First-principles data

According to TPSS, ordered Sn0.25Ge0.75 (space group No. 186) has an electronic density of states near the Fermi level (within about 0.4 eV) of 0.095 states/eV per atom. According to r2SCAN, Ag substituting for Pt in orthorhombic PtSi (space group Pnma) (25% Ag) has an electronic density of states near the Fermi level (within about 0.4 eV) of 0.296 states/eV per atom. At the PBE+D3(BJ) level, a N-on-C substitution (site 2 of 2) in ordered Sn1.5Ge0.5C (space group No. 156) (12.5% N substitution) shows an electronic density of states near the Fermi level (within about 0.4 eV) of 0.246 states/eV per atom. According to r²SCAN+rVV10, a neutral Se antisite on the S site (next to 3 V) in S2Se2VW (space group No. 156) (cell size N_atoms = 24) has an electronic density of states near the Fermi level (within about 0.4 eV) of 0.154 states/eV per atom, a degree of spin polarisation around EF of -32.07 %, a total magnetization of the cell of 3.789 μ_B and a largest on-site spin moment of 0.906 μ_B. At the optB86b-vdW level, a neutral vacant Ti site (site 3 of 3) in MoSi4Ti3 (space group No. 47) (32-atom supercell, -1.5% in-plane biaxial strain, (010)-oriented in the ordered crystal's frame) shows an electronic density of states near the Fermi level (within about 0.4 eV) of 0.591 states/eV per atom. At the PBE+D3(BJ) level, MoReS4 (space group C2/m) shows an electronic density of states near the Fermi level (within about 0.4 eV) of 0.410 states/eV per atom. At the PBEsol level, CPTiW (space group No. 187) shows an electronic density of states near the Fermi level (within about 0.4 eV) of 0.376 states/eV per atom. At the PBE level, a neutral Ni vacancy in RuNiSi4 (space group P4/mmm) (24-atom cell) shows an electronic density of states near the Fermi level (within about 0.4 eV) of 0.396 states/eV per atom. At the r²SCAN+D3(BJ) level, ordered TiSnS2.5Se1.5 (space group No. 6) shows an electronic density of states near the Fermi level (within about 0.4 eV) of 0.198 states/eV per atom. At the PBE level, a P-on-Si substitution (next to 3 C) in CSi3 (space group No. 160) (substitution level 1/21) (remark: doubtful) shows an electronic density of states near the Fermi level (within about 0.4 eV) of 0.155 states/eV per atom. At the LDA level, Al3Co3Ti2 (space group No. 115) shows an electronic density of states near the Fermi level (within about 0.4 eV) of 1.013 states/eV per atom. According to RPBE, MnSb4 (space group No. 2) has an electronic density of states near the Fermi level (within about 0.4 eV) of 0.509 states/eV per atom, a degree of spin polarisation around EF of -19.77 % and a largest on-site spin moment of 3.311 μ_B. According to PBEsol, Al4Hf2C5 (space group R-3m) has an electronic density of states near the Fermi level (within about 0.4 eV) of 0.151 states/eV per atom. According to vdW-DF, a P-on-C substitution (site 1 of 3) in a sheet of C3PbSi3Sn (16.7% P substitution) (remark: doubtful) has an electronic density of states near the Fermi level (within about 0.4 eV) of 0.103 states/eV per atom. According to PBE+D3(BJ), a neutral Ta vacancy in TaMoS2Se2 (space group P3m1) (24-atom cell) (remark: doubtful) has an electronic density of states near the Fermi level (within about 0.4 eV) of 0.250 states/eV per atom. At the PBE level, C6Ti5W (space group No. 2) shows an electronic density of states near the Fermi level (within about 0.4 eV) of 0.268 states/eV per atom.